Nb [Im-3m], (110) surface, 7.0 Å film by DFT (PBE) → density of states within about 0.2 eV of the Fermi level 1.396 states/eV per atom
AuFeSe2 [R3m] by DFT (PBE) → density of states within about 0.2 eV of the Fermi level 1.063 states/eV per atom, mean Fermi velocity 2.158 10⁵ m/s, spin polarisation near the Fermi level -44.29 %, largest spin moment on one atom 3.110 μB
TaGe₂, (0001)-cut slab, about 9 Å thick by r2SCAN meta-GGA → density of states within about 0.2 eV of the Fermi level 0.546 states/eV per atom
Li₅Bi [R32, no. 155], (101̄0) face, 9.1 Å film by DFT (PBE) → density of states within about 0.2 eV of the Fermi level 0.372 states/eV per atom
MgSi [P1̄, no. 2], (010) face, 5.8 Å film by DFT (PBEsol) → density of states within about 0.2 eV of the Fermi level 0.309 states/eV per atom
α-ThSi2-type SrSi₂, (110) face, 14.0 Å film by PBEsol+D3(BJ) → density of states within about 0.2 eV of the Fermi level 0.343 states/eV per atom
Ta₂NbCN₂ [Amm2, no. 38], (010) face, 18.5 Å film by r2SCAN meta-GGA → density of states within about 0.2 eV of the Fermi level 0.338 states/eV per atom
PbGe [P3m1, no. 156], (112̄0) face, 5.8 Å film by AM05 → density of states within about 0.2 eV of the Fermi level 0.247 states/eV per atom
CrNbS₂Se₂ [P2/m, no. 10], free-standing 2D crystal, 1 layer by DFT (PBE) → density of states within about 0.2 eV of the Fermi level 0.343 states/eV per atom, spin polarisation near the Fermi level 12.75 %, largest spin moment on one atom 2.836 μB
WSiC2 [P63mc], (10-10) surface, 5.4 Å film by DFT (PBE) (remark: doubtful) → density of states within about 0.2 eV of the Fermi level 0.239 states/eV per atom
CaMg [Cmmm, no. 65] by PBE+D3 → density of states within about 0.2 eV of the Fermi level 0.670 states/eV per atom
PtAl, (110) film, about 13 Å thick, with Mn for the outermost Al by DFT (PBEsol) → density of states within about 0.2 eV of the Fermi level 0.492 states/eV per atom, spin polarisation near the Fermi level -4.12 %, largest spin moment on one atom 3.845 μB
TiGe2 [Immm], (010) surface, 3.5 Å film by optB86b-vdW (remark: doubtful) → density of states within about 0.2 eV of the Fermi level 0.223 states/eV per atom
MoNi4 [I4/m] by DFT (PBE) → density of states within about 0.2 eV of the Fermi level 1.079 states/eV per atom
ZnSiCS [R3m, no. 160], free-standing 2D crystal, 1 layer by PBE+D4 → density of states within about 0.2 eV of the Fermi level 0.263 states/eV per atom
NiAuSn₂ [P3̄m1, no. 164] by DFT (PBEsol) → density of states within about 0.2 eV of the Fermi level 0.480 states/eV per atom, mean Fermi velocity 7.022 10⁵ m/s
TaNb₃N₄ [Imm2, no. 44], (100) face, 5.9 Å film by r2SCAN meta-GGA → density of states within about 0.2 eV of the Fermi level 0.599 states/eV per atom
TiAl2 [Cmmm], (100) surface, 5.9 Å film by DFT (PBE) → density of states within about 0.2 eV of the Fermi level 0.702 states/eV per atom
In2Te3 [R-3m] by PBE+D4 → density of states within about 0.2 eV of the Fermi level 0.273 states/eV per atom
MoReS₃Se [Pm, no. 6], free-standing 2D crystal, 2 layers by r2SCAN+rVV10 → density of states within about 0.2 eV of the Fermi level 0.510 states/eV per atom
rock-salt TiN, (001) face, 4.2 Å film by revPBE → density of states within about 0.2 eV of the Fermi level 0.564 states/eV per atom
BaCo2As2 [I4/mmm], (101) surface, 3.7 Å film by DFT (PBEsol) → density of states within about 0.2 eV of the Fermi level 0.999 states/eV per atom, spin polarisation near the Fermi level -60.74 %
PtCu [P-6m2], (11-20) surface, 4.1 Å film by DFT (PBE) → density of states within about 0.2 eV of the Fermi level 1.290 states/eV per atom
W3Ge2Si4 [C2/m], (100) surface, 11.9 Å film by DFT (PBEsol) → density of states within about 0.2 eV of the Fermi level 0.352 states/eV per atom